First-principles data

Compound & Case & Theory & Shortest W(adsorbate)-Ti(surface) bond length [Å] \\
\hline
W(CO)₆ + bare TiN(111) (Ti-terminated) system & intact molecule, surface coverage 1.08 nm^-2 & vdW-DF2 & 2.75 \\